Simulation summary

- NbBa2N3 (space group C2/c, no. 15): r²SCAN volume 20 Å³ per atom
- La2BaGe2S8 (space group Cc, no. 9): r2SCAN+rVV10 and r2SCAN Fröhlich α (electrons) 2.69, polaronic binding energy of a conduction electron 76 meV, polaron mass for electrons 2.1 mₑ, mean longitudinal optical phonon energy 27 meV
- CuC10N3H9Cl2 (space group C2): r2SCAN+rVV10 (remark: without LO-TO splitting) ω_max(Γ) 3425 cm⁻¹
- Al2GeO4 (space group Ama2, no. 40): r²SCAN gravimetric heat capacity at constant volume (298 K) 0.633 kJ/(kg K)
- MoBa2O3F4 (space group Cc, no. 9): r²SCAN (remark: signs depend on the cell's orientation) electro-optic coefficient r13 4.51 pm/V, electro-optic coefficient r11 -3.97 pm/V, electro-optic coefficient r42 1.97 pm/V, electro-optic coefficient r62 -0.57 pm/V
- Ga4SrO7 (space group C2/c, no. 15), at T = 300 K: r²SCAN lattice thermal conductivity (kL) 4.9 W/m-K, kL (no isotope scattering) 4.9 W/m-K, polycrystalline lattice thermal conductivity (100 nm grain size) 3.4 W/m-K, lattice thermal diffusivity 2.2 mm²/s, CV 2.20 MJ/(m³ K), anharmonic phonon linewidth as a percentage of phonon frequency (weighted by heat capacity) 1.7
- LuAgSn (space group P-62m): PBEsol with spin–orbit coupling plasma frequency 2.0 eV, square root of the mean-square Fermi velocity 0.47 ×10⁶ m/s, logarithmic average phonon frequency ω_log 10 meV, Allen–Dynes root-mean-square phonon frequency ω2 13 meV, λ⟨ω²⟩ 19 meV², λ-weighted median phonon energy 11 meV
- half-Heusler PtTbSb: r²SCAN 11 component of the elastic stiffness tensor in Voigt notation 180 GPa, 12 component of the elastic stiffness tensor in Voigt notation 73.5 GPa, 44 component of the elastic stiffness tensor in Voigt notation 52.5 GPa